DFT results

crystal; space group; case; measured; method; remark; average electron effective mass [m0]
cassiterite (tin dioxide); -; under biaxial strain of +1.5% in the (001) plane, other dimensions fixed; unstrained SnO2 (P42/mnm): electron mass = 0.3 m_e (density-of-states); TPSS; -; 0.17
zinc-blende indium phosphide; -; under uniaxial strain of +3% in the [001] direction, other dimensions fixed; unstrained InP (F-43m): electron mass = 0.077 m_e (conductivity); PBE; doubtful: the gap is so narrow that the bands may be inverted; 0.02
LiSbTe2; R-3m, No. 166; -; -; PBEsol; -; 0.15
rock-salt NaF; Fm-3m; at 4.5 GPa; -; mBJ; -; 0.68
chalcopyrite-type LiPN2; -; external pressure of 15 GPa; -; PBEsol+D3; -; 0.42
O3-NaRhO2; -; (0001) biaxial strain, ε = -4.5%; -; revPBE; -; 0.78
La2O2Te (lanthanum oxytelluride); I4/mmm, No. 139; (001) biaxial strain, ε = +3%; -; PBEsol; doubtful; 1.45
NaSbF6 (sodium hexafluoroantimonate); Fm-3m, No. 225; under uniaxial strain of +3% in the [111] direction, other dimensions fixed; -; TPSS; -; 0.99
ordered In0.5Al0.5P; P-4m2, No. 115; -; -; GLLB-SC; -; 0.37
ordered Sn0.5Si0.5O2; I-4, No. 82; -; -; PBEsol; -; 0.60
rock-salt barium sulfide; -; -; -; revTPSS; -; 0.43
3C-SiC; F-43m; -2% uniaxial strain along [110]; unstrained SiC (3C, F-43m): electron mass = 0.32 m_e (conductivity); GFN1-xTB (tight binding); -; 0.43
rock-salt AgBr; Fm-3m; -; electron mass = 0.29 m_e (weighted average over directions); PBE; -; 0.20
B6P (boron subphosphide); R-3m, No. 166; -; -; WC; -; 0.37
AlB2N2P; I-4m2, No. 119; uniaxially strained by -2.4% along [100]; -; LDA; -; 0.32
SnZnO2; I-42d, No. 122; -; -; AM05; doubtful: the gap is so narrow that the bands may be inverted; 0.44
ordered Mg0.75Hg0.25Se; P-43m, No. 215; -; -; rev-vdW-DF2; -; 0.12
ZrSiC2; P3m1, No. 156; -; -; LDA; doubtful; 0.24
wurtzite zinc telluride; P63mc, No. 186; external pressure of 1.5 GPa; ZnTe (cubic (Td), F-43m) at ambient pressure: electron mass = 0.12 m_e (single crystal); PBEsol; -; 0.09
Cd2HgS2Se; I-4m2, No. 119; -; -; GLLB-SC; -; 0.10
B4 zinc oxide; -; -; electron mass = 0.26 m_e; PBE; -; 0.13
ordered AlP0.5As0.5; P-4m2, No. 115; (001) biaxial strain, ε = -1%; -; WC; -; 0.29
CaMg2As2; P-3m1, No. 164; -; -; PBE; -; 0.37
TiSiC2; R3m; -; -; PW91; -; 0.80